compound; symmetry; system; functional; result
purple plague (AuAl2); Fm-3m; Mo substituting for Au, 12.5% Mo; PBEsol+DMFT; "largest local d moment surviving at long times in the paramagnet 0.184 Bohr magnetons; largest instantaneous d-shell magnetic moment 1.750 Bohr magnetons"
YCu₂Zn; Pnma; -; DFT (PBEsol); DOS near EF (about ±0.4 eV) 0.531 states/eV per atom